Simulation summary

1. substrate-free film of 10 cation layers cut parallel to (11-20) from a wurtzite-type GaN crystal (P63mc), H2O coverage of 3 per 29 Å² on each side: PBEsol on r2SCAN+rVV10 geometries (remark: not checked against measurements; sensitive to the arrangement of H) magnitude of the difference between its faces' vacuum levels 0.00 eV